formula	space group	lab value	functional	remark	CBM effective mass [m0]
triclinic C₅₄H₅₈Ge₂	P1̄, triclinic	-	LDA	-	1.50
monoclinic Al₈N₂AsP₃Sb₂	C2, monoclinic	-	LDA	doubtful	0.29
Ne	Fm-3m	Ne (solid, Fm-3m): electron mass 0.5 m_e (from Wannier series of Xe impurity, impurity exciton spectra)	rVV10	-	0.77
hexagonal PbS₂	P6₃mc, hexagonal	-	SCAN	doubtful: the gap is so narrow that the bands may be inverted	0.28